DFT results

Formula, Symmetry, Case, Method, Remark, Substitution energy E_sub [eV]
Bi4Zr3Hf, "Pmmn, #59", "Na_Hf, 1 in 4", r²SCAN, doubtful: it includes the strain energy of another functional's geometry, 0.56
ZnCdSe2, "C2, #5", "Bi_Se (next to 1 Cd and 3 Zn), 1 in 18", DFT-LDA, doubtful: it includes the strain energy of another functional's geometry, 2.72
Hf4S3Se5, "P3m1, #156", "Sb_Se (site 4 of 5), 1 in 20", PET-OMat-S+D3(BJ) (machine-learned potential), -, 2.49
A15 Mo3Ge, -, "vanadium-for-Mo substitution, 1 in 24", GGA-PBEsol, -, -0.59
VNbTa2N4, "Pmm2, #25", "P_N (next to 1 Nb, 3 Ta and 2 V), 1 in 16", MS1, doubtful: it includes the strain energy of another functional's geometry, 2.64
zirconium diboride, "P-3m1, #164", "Y_Zr, 1 in 18", GGA-PBEsol, -, 1.24
Ir3Ti5, "P4/mmm, #123", "Mg_Ti (site 3 of 3), 1 in 20", OFR2, doubtful: it includes the strain energy of another functional's geometry, 1.35
Pb2AlLiO6, "R3, #146", "Cd_Li, 1 in 4", SCAN, doubtful: it includes the strain energy of another functional's geometry, 1.76
NiPt3Y2Ge4, "C222, #21", "Al_Ge (site 2 of 3), 1 in 12", BLYP, doubtful: it includes the strain energy of another functional's geometry, -1.46
PtN2, Pa-3, "Rh substituting for Pt, 1 in 16", vdW-DF-cx, doubtful: it includes the strain energy of another functional's geometry, 0.05
Ga5Ni, "I4/mcm, #140", "Cu_Ni, 1 in 4", HSE, -, 1.07
Al6Cu2RuW, "C2, #5", "Au_Cu (14-fold site), 1 in 6", GGA-PBEsol, -, -0.50
PdPt6CaSr2B2, "C2/m, #12", "Cu_Pt, 1 in 18", r²SCAN, -, 1.23
Sc5TeSe5, "P-1, #2", "Br_Se (site 3 of 3), 1 in 15", r2SCAN+SOC, doubtful: it includes the strain energy of another functional's geometry, 0.80
enargite-type copper selenophosphate, -, "C_P, 1 in 4", HSE, doubtful: it includes the strain energy of another functional's geometry, 3.23
CsKIn2Pb2, P4mm, "Ca substituting for K, 1 in 4", PET-OMAD-S (machine-learned potential), -, -0.45